compound & space group & case & method & remark & result \\
\hline
amorphous phase of In-Ga-Zn-O with 10:1:1 cation stoichiometry & - & Zn atom (neighbours O at 1.91, 1.93, 2.00 and 2.06 Å; nearest metal In at 2.84 Å), defect-free, melt-quenched sample 3 & r²SCAN & not checked against measurements; a learned potential made the glass & initial-state Zn 1s core-level binding energy shift relative to the Zn average in the defect-free film 0.43 eV \\
neutral Pd atom interacting with a neutral Ba atom in vacuum & - & state: lowest found, energy reference: free atoms & scalar-relativistic PBE0 & not checked against measurements & interatomic potential at 1.4 Å 40.58 eV; interatomic potential at 1.5 Å 24.74 eV; interatomic potential at 1.6 Å 14.51 eV; interatomic potential at 1.8 Å 3.687 eV; interatomic potential at 2 Å -0.634 eV; interatomic potential at 2.2 Å -2.198 eV \\
SiH2F2* → SiH2F* + F* on Mo(110) & - & - & optB88-vdW//rev-vdW-DF2 & the same calculation in rev-vdW-DF2 missed its lab check; it probably has a faster way to split & activation barrier relative to the adsorbed reactant 0.51 eV; E_a,app (from the gas-phase reactant) -1.46 eV \\
SiOCH, modeled as methylated amorphous SiO2 with 2.8 Si-CH3 and 1.4 OH per nm² & - & reaction [C2H3O2]* + Ru(dmbd)(CO)3 → [C2H3O2]Ru(dmbd)(CO)2* + CO (Ru(dmbd)(CO)3 = tricarbonyl(2,3-dimethylbutadiene)ruthenium) at a full inhibitor layer of acetic acid (bound by AcOH + OH* → C2H3O2* + H2O; 0.7 per nm²), 10 Pa gas pressure, 1.45 nm² cell & transition-state theory on HSE06-D3(BJ)//r2SCAN+rVV10 & not checked against measurements; from a constrained structure, not a true saddle; one patch of a glass that a learned potential made; the slab may have a lower form; with estimated vibrations & log10(r_net / s⁻¹) per site at 150 °C, competing reactions neglected -18.6; log10(r_net / s⁻¹) per site at 250 °C, competing reactions neglected -15.6; log10(r_net / s⁻¹) per site at 350 °C, competing reactions neglected -13.5 \\
pašavaite (Pd3Pb2Te2) & - & r2SCAN-optimized geometry with lattice parameters a < c < b & LAK + Boltzmann transport with a constant mean free path & the same calculation in r2SCAN missed its lab check & 295 K Hall concentration (unsigned, from the mean Hall coefficient) 1.69 ×10²² cm⁻³; Hall mobility per nm of mean free path at 295 K 1.06 cm2/V·s \\
Y-substituted wurtzite Al0.75Sc0.25N (16.7% cation-site substitution) & - & biaxially strained (-2%) (0001) film, single Al28Sc12Y8N48 SQS, coherent polarization reversal through the layered hexagonal phase & LDA & - & spontaneous polarization P_s (half the switched charge along c) 112.2 μC/cm² \\
abstraction reaction RhH(CO)4 + OH → Rh(CO)4 + H2O in the gas phase & - & - & ωB97X-D3(BJ) & - & Hirshfeld atomic charge of rhodium in product 1 0.12 e; length of the newly formed O–H bond in the second product 0.96 Å; MBO(O–H) for the new bond in the second product 1.00; Hirshfeld charge of the oxygen atom in the second product -0.33 e \\
wurtzite GaN & P63mc & As on N's site next to As on N's site, charge +2, atom: As with 4 Ga at 2.31 to 2.49 Å and 1 As at 2.55 Å, part of the defect & r²SCAN & - & ground-state q_Bader(As) -0.68 e \\
Pbcn Hf0.5Zr0.5O2 (100) slab in vacuum (6 cation layers) & - & indexed on a 4.9 × 5.7 × 5.2 Å cell, Hf and Zr in alternate planes, in-plane lattice relaxed, with areas as cut, bare & r2SCAN on r2SCAN+rVV10 geometries & not checked against measurements & surface energy σ (mean of both faces) 1.94 J m-2; energy with respect to the bulk monoclinic (P21/c) phase 706.6 meV per cation; parent-crystal ΔE vs. bulk monoclinic (P21/c) 107.4 meV per cation; vacuum-level difference ΔE_vac between the two sides (absolute value) 0.00 eV \\
cubic diamond (carbon) & - & substitutional H, at the chemical-potential limit giving the lowest formation energy, Δμ(H) = -0.71 eV, Δμ(C) = 0.12 eV (elemental references) & r2SCAN with HSE06 band edges & an unsure finite-size correction; not checked against measurements & formation energy at the VBM for charge state -2 13.14 eV; formation energy at the VBM for charge state -3 18.80 eV \\
gas-phase electron-impact dissociative ionization e + InCl2I → InClI⁺ + Cl + 2e & - & - & B2GP-PLYP-D3(BJ)//ωB97X-D3(BJ) & not checked against measurements & E_th (thermochemical, 0 K) 11.25 eV \\
bare TiN(100) slab & - & reaction [C6H6N]* + Mo(PhEt)2 → [C6H6N]Mo(PhEt)* + PhEt (Mo(PhEt)2 = bis(ethylbenzene)molybdenum) at a full inhibitor layer of aniline (bound by aniline → C6H6N* + ½ H2; 4.5 per nm²), 10 Pa gas pressure, 1.78 nm² cell & transition-state theory on optB88-vdW//r2SCAN+rVV10 & not checked against measurements; a structure isn't fully relaxed; from a constrained structure, not a true saddle; the final products' energy is unknown; with estimated vibrations & log10(r_net / s⁻¹) per site at 150 °C, competing reactions neglected -64.9; log10(r_net / s⁻¹) per site at 250 °C, competing reactions neglected -52.9; log10(r_net / s⁻¹) per site at 350 °C, competing reactions neglected -44.6 \\
Ta on Mo's site beside an adatom of H in free-standing monolayer 2H-MoS2 & - & - & rev-vdW-DF2 & - & equilibrium charge state at midgap 0.00 e \\
amorphous indium-zinc oxide (1:3 In:Zn) & - & O atom (bonded to 1 In and 3 Zn; 2.65 Å from the defect) at an O vacancy (charge 0; the missing O was bonded to 2 In and 2 Zn; nearest metals In at 1.4 Å, Zn at 2.1 Å, In at 2.7 Å, Zn at 3.2 Å and Zn at 3.3 Å) & r²SCAN & such values missed their lab check; a learned potential made the glass; includes a lasting rearrangement of the glass & electric quadrupole coupling constant C_Q of the O-17 nucleus 1.43 MHz; η (EFG) 0.23 \\
the reaction CCHCHO* → CCHCO* + H* on Ir(111) & - & - & r2SCAN+rVV10//rev-vdW-DF2 & not checked against measurements & ΔE of reaction with adsorbates at infinite separation -0.07 eV \\
oxygen atom at a regular site near the amorphous Al2O3/amorphous In3GaZn2O8 interface & - & 6.8 Å into the amorphous In3GaZn2O8 from interface 1, total charge +1, reaction: O-H → H on another O, sought towards the channel's middle & r²SCAN & one path at one site in one model; the start is hardly a minimum; the products have a lower arrangement; only H's modes are counted, with one too many at the saddle; not checked against measurements & forward-barrier shift from zero-point motion with hydrogen -0.058 eV; zero-point energy correction to the forward activation energy, with deuterium -0.041 eV; ZPVE correction to the reverse reaction barrier with H -0.083 eV; ΔE_ZPE,rev (D) -0.059 eV; zero-point energy contribution to ΔE of reaction, with hydrogen 0.025 eV; ZPE correction to the reaction energy (D) 0.018 eV \\